Compound	Functional	Remark	Result
non-crystalline MgO–SiO2–TiO2 (54 mol% MgO, 37 mol% SiO2, 9 mol% TiO2)	a learned potential	-	mass density 2.818 g cm⁻³; atomic number density ρ_0 81.56 atoms/nm³; cation coordination number (average) 4.61
non-crystalline SiO2–CaO–Al2O3–ZnO (66.3 mol% SiO2, 24.9 mol% CaO, 3.6 mol% Al2O3, 5.2 mol% ZnO)	r2SCAN+rVV10	a learned potential made the glass	mass density 2.656 g cm⁻³; Young modulus 70.1 GPa; avg. CN of cations 4.46; average bond length d_avg 1.892 Å; formation energy E_f -3.04 eV per atom
amorphous Zr57Pd43	r2SCAN	a learned potential made the glass	mass density 8.322 g cm⁻³; average CN 12.2; average bond length d_avg 3.031 Å; formation energy E_f -0.494 eV per atom
non-crystalline HfO2–ZnO (60 mol% HfO2, 40 mol% ZnO)	r2SCAN+rVV10	a learned potential made the glass	mass density 8.216 g cm⁻³; Young modulus 127 GPa; avg. CN of cations 5.50; average bond length d_avg 2.065 Å; formation energy E_f -3.04 eV per atom
non-crystalline Ge32Te33Se35 (at.%)	r2SCAN+rVV10	a learned potential made the glass	mass density 4.769 g cm⁻³; Young modulus 18.8 GPa; average CN 2.66; average bond length d_avg 2.511 Å; formation energy E_f -0.0730 eV per atom
non-crystalline Nb2O5–WO3–TeO2 (24.2 mol% Nb2O5, 6.2 mol% WO3, 69.6 mol% TeO2)	r2SCAN+rVV10	a learned potential made the glass	mass density 5.062 g cm⁻³; Young modulus 53.6 GPa; avg. CN of cations 4.69; average bond length d_avg 1.953 Å; formation energy E_f -1.90 eV per atom
non-crystalline Si0.74Ta0.26O1.27N0.57	a learned potential	-	mass density 3.981 g cm⁻³; atomic number density ρ_0 70.89 atoms/nm³; cation coordination number (average) 4.26
non-crystalline Zr0.5Hf0.27Al0.18Sr0.05O1.09N0.51	r2SCAN+rVV10	a learned potential made the glass	mass density 6.399 g cm⁻³; Young modulus 151 GPa; avg. CN of cations 5.89; average bond length d_avg 2.141 Å; formation energy E_f -2.91 eV per atom
non-crystalline SiO2–MgO–Na2O–P2O5 (64.4 mol% SiO2, 24.4 mol% MgO, 6.7 mol% Na2O, 4.4 mol% P2O5)	r2SCAN+rVV10	a learned potential made the glass	mass density 2.398 g cm⁻³; Young modulus 63.0 GPa; avg. CN of cations 4.27; average bond length d_avg 1.833 Å; formation energy E_f -2.87 eV per atom
non-crystalline HfO2–Al2O3–ZrO2 (65.5 mol% HfO2, 14.9 mol% Al2O3, 19.5 mol% ZrO2)	r2SCAN+rVV10	a learned potential made the glass	mass density 7.682 g cm⁻³; Young modulus 160 GPa; avg. CN of cations 6.10; average bond length d_avg 2.059 Å; formation energy E_f -3.61 eV per atom
amorphous Ta70Ti23Si7 oxide	r2SCAN+rVV10	a learned potential made the glass	mass density 6.631 g cm⁻³; Young modulus 94.1 GPa; avg. CN of cations 5.51; average bond length d_avg 1.935 Å; formation energy E_f -3.07 eV per atom
amorphous As22Ga20Se36S22	r2SCAN+rVV10	a learned potential made the glass	mass density 4.121 g cm⁻³; Young modulus 25.3 GPa; average CN 2.80; average bond length d_avg 2.379 Å; formation energy E_f -0.326 eV per atom
amorphous Ta95Al5 oxide	r2SCAN+rVV10	a learned potential made the glass	mass density 7.286 g cm⁻³; Young modulus 92.3 GPa; avg. CN of cations 5.57; average bond length d_avg 1.948 Å; formation energy E_f -3.03 eV per atom
non-crystalline ZrO2–Ta2O5–TiO2 (61.4 mol% ZrO2, 13.6 mol% Ta2O5, 25 mol% TiO2)	r2SCAN+rVV10	a learned potential made the glass	mass density 5.852 g cm⁻³; Young modulus 122 GPa; avg. CN of cations 6.14; average bond length d_avg 2.060 Å; formation energy E_f -3.41 eV per atom
amorphous Co65Nb20Si15	r2SCAN	a learned potential made the glass	mass density 8.289 g cm⁻³; average CN 12.4; average bond length d_avg 2.597 Å; formation energy E_f -0.0983 eV per atom
non-crystalline As10Sb24Te58Se8 (at.%)	r2SCAN+rVV10	a learned potential made the glass	mass density 5.679 g cm⁻³; Young modulus 20.5 GPa; average CN 2.50; average bond length d_avg 2.802 Å; formation energy E_f 0.0308 eV per atom
amorphous In72Hf28 oxide	r2SCAN+rVV10	a learned potential made the glass	mass density 7.708 g cm⁻³; Young modulus 120 GPa; avg. CN of cations 5.89; average bond length d_avg 2.147 Å; formation energy E_f -2.39 eV per atom
non-crystalline SnO2–Al2O3–Ga2O3–ZnO (49.3 mol% SnO2, 20 mol% Al2O3, 13.3 mol% Ga2O3, 17.3 mol% ZnO)	r2SCAN+rVV10	a learned potential made the glass	mass density 5.419 g cm⁻³; Young modulus 126 GPa; avg. CN of cations 5.10; average bond length d_avg 1.959 Å; formation energy E_f -2.19 eV per atom
amorphous Sn44In21Al20Ga15 oxide	r2SCAN+rVV10	a learned potential made the glass	mass density 6.006 g cm⁻³; Young modulus 132 GPa; avg. CN of cations 5.46; average bond length d_avg 2.026 Å; formation energy E_f -2.06 eV per atom
non-crystalline Al2O3–MgO–ZrO2–SiO2 (33.3 mol% Al2O3, 33.3 mol% MgO, 21.3 mol% ZrO2, 12 mol% SiO2)	r2SCAN+rVV10	a learned potential made the glass	mass density 3.496 g cm⁻³; Young modulus 127 GPa; avg. CN of cations 4.76; average bond length d_avg 1.912 Å; formation energy E_f -3.22 eV per atom
non-crystalline Bi2O3–ZrO2–HfO2 (22 mol% Bi2O3, 42.7 mol% ZrO2, 35.4 mol% HfO2)	r2SCAN+rVV10	a learned potential made the glass	mass density 7.783 g cm⁻³; Young modulus 94.6 GPa; avg. CN of cations 5.89; average bond length d_avg 2.174 Å; formation energy E_f -2.92 eV per atom
non-crystalline Ge18Si20Te62 (at.%)	r2SCAN+rVV10	a learned potential made the glass	mass density 4.760 g cm⁻³; Young modulus 20.3 GPa; average CN 2.74; average bond length d_avg 2.584 Å; formation energy E_f 0.0272 eV per atom
non-crystalline In2O3–Ga2O3–SnO2–WO3 (44.4 mol% In2O3, 16.9 mol% Ga2O3, 22.6 mol% SnO2, 16.1 mol% WO3)	r2SCAN+rVV10	a learned potential made the glass	mass density 6.639 g cm⁻³; Young modulus 108 GPa; avg. CN of cations 5.50; average bond length d_avg 2.066 Å; formation energy E_f -1.89 eV per atom
non-crystalline Ga2O3–SnO2–ZnO (56.2 mol% Ga2O3, 28.1 mol% SnO2, 15.6 mol% ZnO)	r2SCAN+rVV10	a learned potential made the glass	mass density 5.612 g cm⁻³; Young modulus 121 GPa; avg. CN of cations 4.81; average bond length d_avg 1.940 Å; formation energy E_f -1.92 eV per atom